Calculated properties

## B3N2As (I-4m2, No. 119)
hybrid DFT (HSE06) results
computed VBM–CBM gap: 1.74 eV

## IrMgLi2 (P-43m, No. 215), substitutional manganese impurity at the magnesium site (next to 4 Ir, 4 Li and 6 Mg), site fraction 1/8
DFT (PBEsol) results
energy of substitution: 0.60 eV

## Pb8S4TeSe3, nanosheet
HSE06@PBE results
remark: doubtful
ionization potential (IP): 4.67 eV

## Ca2Mg3Ag (P63/mmc), (10-10) surface, 15.8 Å film
r2SCAN+D4 results
remark: doubtful: it includes the strain energy of another functional's geometry
surface energy: 0.71 J/m^2

## AlMo5Nb6 (C2/m, No. 12), neutral vacant molybdenum site (site 3 of 3), 24-atom simulation cell, with respect to the elemental phases
MS2 results
remark: doubtful: it includes the strain energy of another functional's geometry
formation energy: 2.87 eV

## Al5GaLa2 (Amm2, No. 38), (010) face, 13.2 Å slab
rev-vdW-DF2 results
remark: doubtful: it includes the strain energy of another functional's geometry
surface energy: 1.32 J/m^2

## HfZr4Se7Te3 (P3m1), Bi substituting for Zr (site 1 of 4), 8.33% Bi
SCAN+rVV10 results
remark: doubtful: the average over energy may be far from the value at the Fermi level itself, and can even change the other way
near-Fermi-level density of states (DOS, window half-width ≈ 0.4 eV): 0.195 states/eV per atom

## WTa3 (R-3m, No. 166), (0001) face, 5.6 Å slab
DFT (r2SCAN) results
surface energy: 3.16 J/m^2